DFT results

With PBE, we obtain for BaAlSiH in #156 (under biaxial strain of +2% in the (10-10) plane) an elastic strain energy of 4.706 meV per atom and an average in-plane normal stress (+ tensile, − compressive) of 1.861 GPa.

Calculations on IrCo in R-3m (-2.25% biaxial strain in the (0001) plane) with SevenNet-l3i5 (machine-learned potential) (remark: not the ground state) yield an elastic strain energy of 31.70 meV per atom and an average in-plane normal stress (+ tensile, − compressive) of -19.08 GPa.

With PET-MAD-S 1.6 (machine-learned potential), we obtain for Ni2Ge in #194 (under biaxial strain of -2% in the (0001) plane) an elastic strain energy of 12.78 meV per atom and an average in-plane normal stress (+ tensile, − compressive) of -9.079 GPa.

Calculations on In2PAs in #115 (ε = +4.5% along [001], all other strain components zero) with PBEsol yield an elastic strain energy of 13.49 meV per atom and a uniaxial normal stress (compression negative) of 3.597 GPa.

Calculations on InGaN2 in P3m1 (-3% biaxial strain in the (11-20) plane) with GFN1-xTB (tight binding) yield an elastic strain energy of 13.83 meV per atom and an average in-plane normal stress (+ tensile, − compressive) of -5.056 GPa.

With SevenNet-l3i5 (machine-learned potential), we obtain for TaW4C5 in #187 (under biaxial strain of +3% in the (0001) plane) an elastic strain energy of 40.59 meV per atom and an average in-plane normal stress (+ tensile, − compressive) of 18.95 GPa.

Calculations on Si4C3Ge in #8 (uniaxial strain ε = -1% along [001]) with PET-OMAD-S (machine-learned potential) yield an elastic strain energy of 1.184 meV per atom and a uniaxial normal stress (compression negative) of -3.142 GPa.

Calculations on CoCu in #187 (ε = +2% along [11-20], all other strain components zero) with MEAM (force field) yield an elastic strain energy of 3.978 meV per atom and a uniaxial normal stress (compression negative) of 5.335 GPa.

With PBEsol, we obtain for Mg6ZnO7 in #12 (under biaxial strain of -1% in the (100) plane) an elastic strain energy of 2.464 meV per atom and an average in-plane normal stress (+ tensile, − compressive) of -3.949 GPa.

Calculations on ScBa2NbO6 in #123 (ε_biax = +1.6% in the (001) plane, all other strains zero) with MACE-MPA-0 (machine-learned potential) yield an elastic strain energy of 7.983 meV per atom and an average in-plane normal stress (+ tensile, − compressive) of 5.258 GPa.

Calculations on Ag2TaNbO6 in #146 (under biaxial strain of +2% in the (0001) plane) with PBEsol (remark: doubtful: it includes the strain energy of another functional's geometry) yield an elastic strain energy of 17.56 meV per atom.

With rVV10, we obtain for W2Mo2Se7Te in #8 (under biaxial strain of +0.75% in the (100) plane) an elastic strain energy of 1.394 meV per atom and an average in-plane normal stress (+ tensile, − compressive) of 1.353 GPa.